Within r2SCAN, Mg₄Pd₂Ga₃ intermetallic (space group C2/m) is found to have an absorption of a small sphere in water (400 to 700 nm) of 18 μm²/μm³ and an absorption of a small sphere in water (700 to 1350 nm) of 3.9 μm²/μm³.
Sc2FeAgC (space group P4/mmm) was studied in r2SCAN, where its absorption of a small sphere in water (400 to 700 nm) equals 19 μm²/μm³ and its absorption of a small sphere in water (700 to 1350 nm) equals 8.8 μm²/μm³.
Within r2SCAN, HfZr2In3 (space group Cmmm) is found to have an absorption of a small sphere in water (400 to 700 nm) of 14 μm²/μm³ and an absorption of a small sphere in water (700 to 1350 nm) of 6.8 μm²/μm³.
Within r2SCAN, La2RuSi3 (space group Fmmm) is found to have an absorption of a small sphere in water (400 to 700 nm) of 14 μm²/μm³ and an absorption of a small sphere in water (700 to 1350 nm) of 6.6 μm²/μm³.
Ba₂SrAg₆ intermetallic (space group P6/mmm) was studied in r2SCAN, where its absorption of a small sphere in water (400 to 700 nm) equals 34 μm²/μm³ and its absorption of a small sphere in water (700 to 1350 nm) equals 8.2 μm²/μm³.
Within r2SCAN, HfZrAuN (space group Cmcm) is found to have an absorption of a small sphere in water (400 to 700 nm) of 17 μm²/μm³ and an absorption of a small sphere in water (700 to 1350 nm) of 4.4 μm²/μm³.
Within r2SCAN, La2RhCu3Sn4 (space group P-4m2) is found to have an absorption of a small sphere in water (400 to 700 nm) of 19 μm²/μm³ and an absorption of a small sphere in water (700 to 1350 nm) of 6.4 μm²/μm³.
SrZn₃Sn₂ intermetallic (space group C2/m) was studied in r2SCAN, where its absorption of a small sphere in water (400 to 700 nm) equals 11 μm²/μm³ and its absorption of a small sphere in water (700 to 1350 nm) equals 3.5 μm²/μm³.
Within r2SCAN, TiTa₂Si (titanium tantalum silicide) (space group Cmcm) is found to have an absorption of a small sphere in water (400 to 700 nm) of 13 μm²/μm³ and an absorption of a small sphere in water (700 to 1350 nm) of 4.3 μm²/μm³.
RhCu6Zn (space group P-6m2) was studied in r2SCAN, where its absorption of a small sphere in water (400 to 700 nm) equals 18 μm²/μm³ and its absorption of a small sphere in water (700 to 1350 nm) equals 3.3 μm²/μm³.
HfPd₂Au intermetallic (space group P4/mmm) was studied in r2SCAN, where its absorption of a small sphere in water (400 to 700 nm) equals 12 μm²/μm³ and its absorption of a small sphere in water (700 to 1350 nm) equals 6.5 μm²/μm³.
NbNiPd intermetallic (space group Cmcm) was studied in r2SCAN, where its absorption of a small sphere in water (400 to 700 nm) equals 9.4 μm²/μm³ and its absorption of a small sphere in water (700 to 1350 nm) equals 4.3 μm²/μm³.
Within r2SCAN+rVV10, Sr₂MgPd₄Bi₃ intermetallic (space group P4̄m2) is found to have an absorption of a small sphere in water (400 to 700 nm) of 26 μm²/μm³ and an absorption of a small sphere in water (700 to 1350 nm) of 7.6 μm²/μm³.
ScMg₂Au₃ intermetallic (space group P4/mmm) was studied in r2SCAN, where its absorption of a small sphere in water (400 to 700 nm) equals 23 μm²/μm³ and its absorption of a small sphere in water (700 to 1350 nm) equals 2.9 μm²/μm³.
Within r2SCAN+rVV10, Y4Sb2PTe (space group P2/m) is found to have an absorption of a small sphere in water (400 to 700 nm) of 11 μm²/μm³ and an absorption of a small sphere in water (700 to 1350 nm) of 6.4 μm²/μm³.
Ca₂Pt₂Sn intermetallic (space group C2/c) was studied in r2SCAN, where its absorption of a small sphere in water (400 to 700 nm) equals 21 μm²/μm³ and its absorption of a small sphere in water (700 to 1350 nm) equals 5.6 μm²/μm³.
Within r2SCAN, Sc₂CoNiAl intermetallic (space group Imm2) is found to have an absorption of a small sphere in water (400 to 700 nm) of 15 μm²/μm³ and an absorption of a small sphere in water (700 to 1350 nm) of 5.4 μm²/μm³.
Within r2SCAN, Sc6O5 (space group C2/m) is found to have an absorption of a small sphere in water (400 to 700 nm) of 43 μm²/μm³ and an absorption of a small sphere in water (700 to 1350 nm) of 3.6 μm²/μm³.
Within r2SCAN, SrRuGa intermetallic (space group P4/nmm) is found to have an absorption of a small sphere in water (400 to 700 nm) of 16 μm²/μm³ and an absorption of a small sphere in water (700 to 1350 nm) of 5.2 μm²/μm³.
Within r2SCAN, NbNiRh intermetallic (space group Amm2) is found to have an absorption of a small sphere in water (400 to 700 nm) of 8.2 μm²/μm³ and an absorption of a small sphere in water (700 to 1350 nm) of 3.5 μm²/μm³.
Within r2SCAN, Y₄ZrIr₅ intermetallic (space group P4/mmm) is found to have an absorption of a small sphere in water (400 to 700 nm) of 21 μm²/μm³ and an absorption of a small sphere in water (700 to 1350 nm) of 5.0 μm²/μm³.
Pd₆PtAu₅ intermetallic (space group Cmmm) was studied in r2SCAN, where its absorption of a small sphere in water (400 to 700 nm) equals 19 μm²/μm³ and its absorption of a small sphere in water (700 to 1350 nm) equals 4.1 μm²/μm³.
SmPt₃B (samarium platinum boride) (space group P4mm) was studied in r2SCAN, where its absorption of a small sphere in water (400 to 700 nm) equals 12 μm²/μm³ and its absorption of a small sphere in water (700 to 1350 nm) equals 2.9 μm²/μm³.
Within r2SCAN, Zn₆Ga₁₂Sn intermetallic (space group R3̄m) is found to have an absorption of a small sphere in water (400 to 700 nm) of 5.3 μm²/μm³ and an absorption of a small sphere in water (700 to 1350 nm) of 1.2 μm²/μm³.
CaMg9Ag3 (space group C2/m) was studied in r2SCAN, where its absorption of a small sphere in water (400 to 700 nm) equals 16 μm²/μm³ and its absorption of a small sphere in water (700 to 1350 nm) equals 2.3 μm²/μm³.
Nb₂Pd₉Sb (niobium palladium antimonide) (space group P4/mmm) was studied in r2SCAN, where its absorption of a small sphere in water (400 to 700 nm) equals 9.8 μm²/μm³ and its absorption of a small sphere in water (700 to 1350 nm) equals 3.1 μm²/μm³.
TiCuGa (space group Cmcm) was studied in r2SCAN, where its absorption of a small sphere in water (400 to 700 nm) equals 13 μm²/μm³ and its absorption of a small sphere in water (700 to 1350 nm) equals 4.7 μm²/μm³.
Hf₄Zn₃Ga intermetallic (space group Pmm2) was studied in r2SCAN, where its absorption of a small sphere in water (400 to 700 nm) equals 20 μm²/μm³ and its absorption of a small sphere in water (700 to 1350 nm) equals 7.5 μm²/μm³.
Within r2SCAN, ScHfAu₆ intermetallic (space group C2/m) is found to have an absorption of a small sphere in water (400 to 700 nm) of 19 μm²/μm³ and an absorption of a small sphere in water (700 to 1350 nm) of 5.3 μm²/μm³.
Sc₅AgAl₄ intermetallic (space group P4/mmm) was studied in r2SCAN, where its absorption of a small sphere in water (400 to 700 nm) equals 16 μm²/μm³ and its absorption of a small sphere in water (700 to 1350 nm) equals 4.3 μm²/μm³.
Zr₂Ni₉Sb (zirconium nickel antimonide) (space group P4/mmm) was studied in r2SCAN, where its absorption of a small sphere in water (400 to 700 nm) equals 11 μm²/μm³ and its absorption of a small sphere in water (700 to 1350 nm) equals 2.5 μm²/μm³.
Within r2SCAN+rVV10, BaHfSe₃ (barium hafnium selenide) (space group P6₃/mmc) is found to have an absorption of a small sphere in water (400 to 700 nm) of 6.6 μm²/μm³ and an absorption of a small sphere in water (700 to 1350 nm) of 4.8 μm²/μm³.